| Crystal | System | Theory | Remark | log10 of the pseudo-first-order rate constant in s⁻¹ at 100 Pa of co-reactant and 200 °C | log10 of the pseudo-first-order rate constant in s⁻¹ at 100 Pa of co-reactant and 300 °C | log10 of the pseudo-first-order rate constant in s⁻¹ at 100 Pa of co-reactant and 400 °C |
|---|---|---|---|---|---|---|
| gas-phase reaction RuCp(dmpd) + NH3 → Ru(dmpd)(NH2) + CpH | dmpd: 2,4-dimethylpentadienyl | transition-state theory on CCSD(T)//PBE0-D3(BJ) | not checked against measurements; the saddle lies below the separated products; the barrier from the reactants' complex may be much higher | -19.6 | -15.9 | -13.2 |